Calculated properties

When CaNaP in No. 189 is calculated with LDA, the elastic constant C13 is 26.17 GPa, the elastic constant C33 is 108.2 GPa, the elastic constant C44 is 37.88 GPa, the VRH Poisson's ratio is 0.210, the longitudinal wave speed cL in a polycrystal is 6.338 km/s and the transverse elastic wave velocity in the polycrystal is 3.838 km/s.